{"compound": "Si(100)-(2×1), with one H on each dimer atom, then modified (H replaced by F: 3.4 per nm²)", "system": "recoil ejection of SiF from the surface, kick along the outward normal to the group SiF as a whole, which has 3 Si-Si bonds to the surface and whose Si lies 1.51 Å below the highest atom, 1.18 nm² cell at 0 K, one trajectory after a recoil of 8.689 eV", "method": "r2SCAN molecular dynamics", "height gain of the SiF after 8.8 fs [Å]": 0.51, "height gain of the SiF after 19.3 fs [Å]": 1.06, "height gain of the SiF after 29.8 fs [Å]": 1.50, "height gain of the SiF after 44.8 fs [Å]": 2.02, "height gain of the SiF after 61.3 fs [Å]": 2.53, "height gain of the SiF after 79.3 fs [Å]": 3.01}